DFT results

Hf2S4Se4SnZr (C2/m, monoclinic) | r2SCAN+rVV10 | cell volume per atom: 24 A^3/atom
Mg4OP2 (I4/mmm, tetragonal) | MACE-MPA-0 (machine-learned potential) | stiffness matrix element C44: 39.96 GPa | polycrystalline Poisson's ratio ν (Hill average): 0.269 | longitudinal wave speed c_L in a polycrystal: 7.562 km s⁻¹ | polycrystalline shear wave velocity: 4.254 km s⁻¹ | elastic Debye temperature θ_D: 564.3 K
Cu2FeGa4 (I4/mmm, tetragonal) | HSE06 (remark: without LO-TO splitting) | highest-frequency Γ mode without LO–TO splitting: 295 cm^-1
NbNiSi (P-62m) | PBEsol | theoretical energy band gap: 0.0 eV
AlAs2Ga2InN2 (Pm, monoclinic), keeping the InGa2AlN2P2 lattice | r2SCAN | mean density of states in a window of roughly ±0.2 eV centred on E_F: 0.098 states/eV per atom
AgAu3Sc2 (P4mm, tetragonal) | PET-OMat-S (machine-learned potential) | Voigt–Reuss–Hill shear modulus: 45.96 GPa | Young's modulus (Voigt–Reuss–Hill average): 120.8 GPa | stiffness matrix element C11: 133.7 GPa | stiffness matrix element C12: 97.45 GPa | stiffness matrix element C13: 77.51 GPa | stiffness matrix element C33: 208.4 GPa
NiRh4 (Immm, orthorhombic) | PBEsol | compression modulus: 283 GPa
In2Te (P-3m1, trigonal) | r2SCAN+D3(BJ) | theoretical energy band gap: 0.0 eV
AgIn2Zr (P4/mmm, tetragonal) | PBEsol | formation energy from the elements: -0.3 eV/atom
Ga5P4Sb (Imm2), +1% biaxial strain in the (100) plane | r2SCAN | cell volume per atom: 22 A^3/atom
S3Sb2 (P2_1/c, monoclinic) | PET-OMat-S+D3(BJ) (machine-learned potential) (remark: doubtful: it relaxed to a cell whose proportions differ from the given one's by over 8%; without LO-TO splitting) | highest-frequency Γ mode without LO–TO splitting: 331 cm^-1
CdLi2Se2SnTe2 (Fmm2, orthorhombic) | PBEsol | polycrystalline shear wave velocity: 1.535 km s⁻¹ | elastic Debye temperature θ_D: 167.8 K
PtS2Se2Ti (P3m1, trigonal), uniaxial strain ε = -2% along [1-100] | r2SCAN+D3(BJ) | cell volume per atom: 20 A^3/atom
TiVW (P3m1, trigonal) | HSE06 | mean density of states in a window of roughly ±0.2 eV centred on E_F: 0.807 states/eV per atom | mean Fermi speed: 3.558 10⁵ m/s
AlGaMgSe2Te2 (C2, monoclinic) | PBEsol (remark: without LO-TO splitting) | highest-frequency Γ mode without LO–TO splitting: 352 cm^-1
BiI3Zn3 (Pm, monoclinic) | HSE06 | theoretical energy band gap: 1.1 eV
Au5Mg (P-62m, hexagonal) | r2SCAN | cell volume per atom: 17 A^3/atom
MoN3Y (P2_1/m, monoclinic) | r2SCAN | electron band mass: 0.87 m_0
Ge3Sn2SeTe4 (I4mm) | PET-OMAD-S (machine-learned potential) | min. optical phonon freq. at Γ (imag. as negative): -107.0 cm^-1
AlCa2F8 (C2/m, monoclinic), [100]–[010] shear strain: +4.5% | LDA | theoretical energy band gap: 0.0 eV
MgPb4S5 (R-3m, rhombohedral) | PET-MAD-S 1.6 (machine-learned potential) (remark: without LO-TO splitting) | highest-frequency Γ mode without LO–TO splitting: 303 cm^-1
BaSr2NbSn2O9 (P3m1) | HSE06 (remark: doubtful: a missing or small moment may come from starting with too little spin, or none) | mean density of states in a window of roughly ±0.4 eV centred on E_F: 0.148 states/eV per atom
NiPSn (F-43m, cubic) | r2SCAN | cell volume per atom: 17 A^3/atom
Ca2Ge3O8 (C2/m, monoclinic) | SevenNet-0 (machine-learned potential) | Voigt–Reuss–Hill shear modulus: 54.18 GPa | Young's modulus (Voigt–Reuss–Hill average): 142.8 GPa | polycrystalline Poisson's ratio ν (Hill average): 0.318 | longitudinal wave speed c_L in a polycrystal: 6.725 km s⁻¹ | polycrystalline shear wave velocity: 3.471 km s⁻¹ | elastic Debye temperature θ_D: 503.9 K
Au4In3Zn (P4/mmm, tetragonal), keeping the Mg3Au4Zn lattice | HSE06 | theoretical energy band gap: 0.0 eV
O2Se (Fdd2, orthorhombic) | DD-r2SCANH | theoretical smallest valence-to-conduction band gap at the same k-point: 5.303 eV
CoHf2V3 (R-3m, rhombohedral), uniaxial strain ε = +2% along [11-20] | SevenNet-0 (machine-learned potential) | E_strain: 1.268 meV atom⁻¹ | uniaxial stress (+ tensile, − compressive): 1.282 GPa
NbTa4W (C2/m, monoclinic), +1.6% isotropic strain within the (010) plane | PET-OMAD-S (machine-learned potential) | cell volume per atom: 17 A^3/atom
Sn2HfSiO8 (Imm2) | PBEsol | harmonic mean of the directional hole effective masses: 1.531 m_0 | Voigt–Reuss–Hill shear modulus: 95.66 GPa | Young's modulus (Voigt–Reuss–Hill average): 249.7 GPa | polycrystalline Poisson's ratio ν (Hill average): 0.305 | longitudinal wave speed c_L in a polycrystal: 6.926 km s⁻¹
Mo5Nb2Ta (I4/mmm, tetragonal), -0.5% isotropic strain within the (001) plane | PET-OMat-S (machine-learned potential) | E_strain: 1.039 meV atom⁻¹ | average of the two in-plane principal stresses (tension taken as positive): -2.019 GPa
NaRbS2Zn (C2/c, monoclinic) | r2SCAN+D3(BJ) | electron band mass: 0.28 m_0
Al4AsP3 (R3m, rhombohedral) | r2SCAN | min. optical phonon freq. at Γ (imag. as negative): 74.92 cm^-1 | Tr(κ_L)/3 at 300 K: 58.52 W m⁻¹ K⁻¹ | lattice thermal conductivity perpendicular to the c axis at 300 K: 70.52 W m⁻¹ K⁻¹ | isotopically pure lattice thermal conductivity κ_pure at 300 K, averaged over x, y and z: 58.52 W m⁻¹ K⁻¹